Simulation summary

Q: What does r2SCAN+rVV10 give for B2H6 on rutile-phase SnO2(110) bearing 4.7 singly coordinated OH and 4.7 bridging OH per nm² (coverage 0.78 per nm², reacted: split into 2 × BH2 (on O) and H2 (unbound), 4 B-H bonds opened and 1 H-H bond formed) (remark: not checked against measurements; electrons probably enter the slab's conduction band, so it's sensitive to the cell and method; depends on the slab's thickness; other products may be lower)?
A: The reactive adsorption energy relative to the gas-phase molecule (negative = exothermic) is -0.15 eV.

Q: What does r2SCAN+rVV10 give for adsorbed HI on clean RuAl(110) (coverage 1.00 per nm², reacted: split into I (on Ru) and H (on Ru), 1 I-H bond opened) (remark: this method missed its lab check; other products may be lower)?
A: The reactive adsorption energy relative to the gas-phase molecule (negative = exothermic) is -3.14 eV.

Task: estimate the r2SCAN+rVV10 result for SiH2(NHtBu)2 adsorbed on Ru(0001), with a full layer of H in fcc hollows (coverage 0.63 per nm², reacted: SiC8H23N2 (with H from the surface, on Ru)) (remark: not checked against measurements; other products may be lower).
Answer: reactive adsorption energy relative to the gas-phase molecule (negative = exothermic) -1.21 eV

Q: What does rev-vdW-DF2//r2SCAN+rVV10 give for adsorbed TMA on the clean GaN (10-10) facet (coverage 1.01 per nm², reacted: split into AlCH3 (on Ga and N) and 2 × CH3 (on Ga), 2 Al-C bonds opened) (remark: not checked against measurements; counts from the monomer, though the vapour can be largely dimers; other products may be lower)?
A: The reactive adsorption energy relative to the gas-phase molecule (negative = exothermic) is -3.13 eV.